Simulation summary

formula & symmetry & theory & computed absorption onset relative to the band gap [eV] \\
\hline
AlInO$_3$ & #194 & an independent-particle absorption spectrum (r²SCAN+rVV10, shifted to G0W0's gap) & 0.43 \\